Q: What does PET-OMAD-S (machine-learned potential) give for In3GaN3As [P3m1, No. 156] ([0001], [11-20] shear strain component = +3%)?
A: The E_strain is 1.538 meV/atom and the shear stress is 0.947 GPa.